Computed values

Q: What does ωB97X-D3(BJ) give for gaseous AlCl(NEt2)⁺ (singlet, cation of: chloro(diethylamido)aluminium)?
A: The Hirshfeld partial charge on aluminum is 0.73 e, the Hirshfeld partial charge on chlorine is -0.07 e and the total Hirshfeld charge of the N(C2H5)2 fragment is 0.33 e.

Q: What does rev-vdW-DF2//r2SCAN+rVV10 give for an inhibitor layer of butylphosphonic acid (bound by BuPO3H2 → PC4H10O3* + ½ H2) on clean W(110) surface (1.48 nm² of surface per supercell) (remark: r2SCAN+rVV10 missed its lab check on layers' densities and losses)?
A: The ΔE<sub>rxn</sub> per added molecule, 0 → 0.7 nm⁻² is -2.68 eV, the ΔE<sub>rxn</sub> per added molecule, 0.7 → 1.3 nm⁻² is -2.74 eV, the ΔE<sub>rxn</sub> per added molecule, 1.3 → 2 nm⁻² is -2.91 eV, the ΔE<sub>rxn</sub> per added molecule, 2 → 2.7 nm⁻² is -2.79 eV, the ΔE<sub>rxn</sub> per added molecule, 2.7 → 3.4 nm⁻² is -2.73 eV and the ΔE<sub>rxn</sub> per added molecule, 3.4 → 4 nm⁻² is -2.98 eV.

Q: What does r2SCAN+rVV10 give for a shorted capacitor of wurtzite Al0.67Sc0.33N (0001) between N-ended VN(111) electrodes (8 cation planes thick, ordered alloy with zigzag chains of the rarer cation, rock-salt VN strained to fit the film, abrupt single-domain model) (remark: not checked against measurements)?
A: The average out-of-plane polar cation–anion displacement in the bulk is 0.50 Å.

Task: estimate the transition-state theory on rev-vdW-DF2//r2SCAN+rVV10 (no better than guessing on published processes) result for the initial uptake of MoCl5 after the inhibitor pyridine (100 Pa; a full layer wherever it stays) on bare Mo(110) versus amorphous TiO2 with 4.1 OH per nm² (precursor at 10 Pa) (remark: this method missed its lab check on sticking probabilities; first steps on ideal surfaces, not a film's selectivity; one patch of a glass that a learned potential made; the limits are for a further step that takes 1 s or no time; this approach missed its lab check on selectivity; uptake on Mo(110) may be too high).
Answer: lower limit of log10 of the uptake-rate ratio Mo(110)/TiO<sub>2</sub> at 400 °C -6.6, lower limit of log10 of the uptake-rate ratio Mo(110)/TiO<sub>2</sub> at 550 °C -8.5, maximum log10 ratio of uptake rates, Mo(110) over TiO<sub>2</sub>, at 400 °C (upper bound) 1.2 and maximum log10 ratio of uptake rates, Mo(110) over TiO<sub>2</sub>, at 550 °C (upper bound) 1.9